DFT results

regular Al-Sn bond near the interface of amorphous Al2O3 on SnO(001), 0.7 Å into the SnO from interface 1, total charge 0, reaction: Al-Sn + H2O → Al-OH + H-Sn
functional: HISS
remark: one path at one site in one model; an end point may not be fully relaxed; the reactants have a lower arrangement; not checked against measurements
initial-state energy relative to the isolated neutral site and gas-phase H₂O: -0.18 eV

normal Si-Si linkage near the interface of Si-lattice-matched strained Si₀.₇₅Ge₀.₂₅(001) with SiO₂, 1.6 Å into the Si0.75Ge0.25 from interface 1, total charge 0, reaction: among the atoms of Si-Si + H2O, a step that breaks Si-Si and O-H and forms Si-O, Si-H and Si-O
functional: HSE06
remark: one path at one site in one model; not checked against measurements
initial-state energy relative to the isolated neutral site and gas-phase H₂O: -0.05 eV
ΔE_FS vs. neutral site + H₂O(g): 0.26 eV

host In-O bond close to the interface of an amorphous Al₂O₃ film on amorphous InGaZn₄O₇, 2.0 Å into the amorphous InGaZn4O7 from interface 2, total charge 0, reaction: In-O + H2O → In-OH + H-O
functional: HSE06
remark: one path at one site in one model; not checked against measurements
initial-state energy relative to the isolated neutral site and gas-phase H₂O: 0.45 eV
ΔE_FS vs. neutral site + H₂O(g): 0.47 eV

a regular Si-O bond near the interface of SiO2 on the polar faces of 4H-SiC, 0.1 Å into the amorphous SiO2 from interface 1, the Si face, (0001), of 4H-SiC against SiO2, total charge 0, reaction: Si-O + H2O → Si-OH + H-O
functional: RPBE
remark: one path at one site in one model; the bonds that change differ from those named; not checked against measurements
initial-state energy relative to the isolated neutral site and gas-phase H₂O: -1.83 eV
ΔE_FS vs. neutral site + H₂O(g): 2.96 eV